Simulation summary

We ran DFT-LDA on Bi2Te3 (space group P-3m1) ((0001)-plane biaxial strain: -1%) and found that its mean electron effective mass is 0.10 m_e. Measurements on unstrained Bi2Te3 (tetradymite, R-3m) find an electron mass of 0.58 m_e (density-of-states).

When Ga4PbBaO8 (space group Pm) is calculated with r2SCAN meta-GGA, the mean electron effective mass is 0.49 m_e.

We ran AK13 on Ga4AlNP4 (space group P1) and found that its mean electron effective mass is 0.41 m_e.

We ran r2SCAN meta-GGA on Pb2SnSTe2 (space group P-3m1) and found that its mean electron effective mass is 0.15 m_e.